Σ9 (221)[1-10] symmetric tilt grain boundary in bcc Mo
functional: r2SCAN
shortest molybdenum-molybdenum distance: 2.41 Å